Calculated properties

| formula | case | method | shortest Zn-N distance to the leaving ligand in the reactant [Å] | longest Zn-N distance to the leaving ligand in the reactant [Å] | total Wiberg-Mayer bond order to the leaving ligand | Bader charge on the leaving ligand in the reactant [e] | electronic dissociation energy to unrelaxed fragments [kJ/mol] |
|---|---|---|---|---|---|---|---|
| gas-phase reaction Zn(iPr-amd)2 → Zn(iPr-amd) + iPr-amd | iPr-amd: N,N'-diisopropylacetamidinato | PBE0-D3(BJ) | 2.020 | 2.026 | 0.50 | -0.60 | 406 |